DFT results

| formula | case | functional | remark | core-level Al 2p3/2 binding-energy shift (relative to Al bonded to 3 C in gaseous AlMe3) [eV] |
|---|---|---|---|---|
| bare α-Al2O3(0001) | Al atom (in CH3Al; bonded to C, and to 3 O of the surface) of reacted AlMe3 (split into CH3Al (on O) and 2 × CH3 (on Al)), coverage 0.73 per nm² | HSE06 ΔSCF on r²SCAN+rVV10 geometries | not checked against measurements; other products may be lower | -0.50 |